First-principles data

1. C2SiZr in P63mc, (10-10) facet, 8.5 Å thick: GGA-PBEsol electron affinity 2.95 eV